First-principles data

Q: What does LAK on r2SCAN geometries give for an O atom (bonded to 1 In, 1 Ga and 1 Zn; 3.92 Å from the defect) at interstitial H (charge -1; as H on metal; nearest metals Ga at 1.6 Å, Zn at 2.9 Å, Ga at 3.2 Å, In at 3.2 Å and Ga at 3.3 Å) in a-InGaZnO4 (remark: such values missed their lab check; a learned potential made the glass; usually not the lowest form at this charge)?
A: The ¹⁷O C_Q is 4.71 MHz.

Q: What does rev-vdW-DF2 give for AlCl* on Pt(111) (1.29 nm² cell) (remark: not checked against measurements; the surface itself rearranges; lies above a mixture of thinner and denser layers in rev-vdW-DF2)?
A: The average adsorption energy per adsorbate at a coverage of 11.7 nm⁻² (negative if bound) is -2.97 eV.

Q: What does rev-vdW-DF2 give for Si(CH3)3(OC(CH3)(CHC(CH3)(O))) on a (111)-oriented iridium surface (remark: this method missed its lab check)?
A: The energy of adsorption (negative = exothermic) is -2.21 eV and the formation energy referenced to gas-phase CH4, H2O, SiH4 and H2 is 3.50 eV.

Task: estimate the HSE06 (relaxed in HSE06) result for one N atom replacing one O atom in amorphous Ga-Zn oxide (Ga:Zn atomic ratio 1:5) (at an O site originally bonded to Zn at 1.85 Å, Zn at 1.94 Å, Zn at 2.02 Å, Zn at 2.44 Å) (remark: a learned potential made the glass; not checked against measurements, and a related check on crystals missed; one site in one model; includes a lasting rearrangement of the glass).
Answer: effective two-electron correlation energy (U_eff) -0.03 eV